TaTe5 (Cmcm), (021) surface by vdW-DF-cx => work function 4.50 eV
DyNi2P2(102) slab (I4/mmm, no. 139), non-spin-polarized by r²SCAN => work function 4.27 eV
Ta2MnOs (Fm-3m), (331) surface by r²SCAN => work function 4.21 eV
Hf2Te3 (R-3), (11-20) surface by r²SCAN => work function 4.54 eV
Sc4Te4Se(130) slab (I4/m, no. 87) by r²SCAN => work function 3.72 eV
Ta2VIr(221) slab (Fm-3m, no. 225) by r²SCAN => work function 3.99 eV
Ta4CoBe(101) slab (P4/mcc, no. 124), non-spin-polarized by r²SCAN => work function 4.24 eV
Zr4BN2 (Cmcm), (023) surface by r²SCAN => work function 3.65 eV
Dy3Sc2S7(101) slab (C2/m, no. 12) by r²SCAN => work function 4.17 eV
Sc3ReO(10-1) slab (C2/m, no. 12) by r²SCAN => work function 2.91 eV
NbP2 (niobium diphosphide) (C2/m, no. 12), (111)-oriented surface by r²SCAN => work function 4.69 eV
Er2Au(012) slab (Pnma, no. 62) by r²SCAN => work function 3.24 eV